First-principles data

formula	symmetry	system	functional	remark	result
tetragonal InNbTa	I4mm	Nb(Ta)^{×}, 27-atom supercell, referenced to the pure elements	HSE06	doubtful: it includes the strain energy of another functional's geometry	formation energy -0.17 eV
orthorhombic SnRbCl3	Amm2	(010)-oriented surface, thickness t = 11.4 Å	rev-vdW-DF2	doubtful: it includes the strain energy of another functional's geometry	surface energy 0.08 J/m²
hexagonal AlTi4AsN2	P-6m2	Al(Ti)^{×} (site 1 of 2), supercell size: 32 atoms	SG4	-	density of states within about 0.4 eV of the Fermi level 0.449 states/eV per atom
triclinic ordered SnS1.5Te0.5	P1	Cl(Te) (site 1 of 2), 1 out of 4	r2SCAN+D3(BJ)	-	density of states within about 0.4 eV of the Fermi level 0.198 states/eV per atom
CsRh2As2	I4/mmm	(101) surface, 3.8 Å film	TM	doubtful: it includes the strain energy of another functional's geometry	surface energy 1.06 J/m²
tetragonal Zn2AuBaSi	I4mm	Cd(Zn), 1 out of 10	optB88-vdW	doubtful: it includes the strain energy of another functional's geometry	substitution energy 0.15 eV
monoclinic Zn2CdCa3N2As2	Pm	-	r2SCAN	-	formation energy -0.78 eV per atom
tetragonal Cu2PtMn	I4/mmm	Ga(Cu), Ga doping level: 25%	PBEsol	-	density of states within about 0.4 eV of the Fermi level 0.384 states/eV per atom; spin polarisation near the Fermi level -18.24 %; net spin moment of the cell 7.927 μB; largest spin moment on one atom 3.630 μB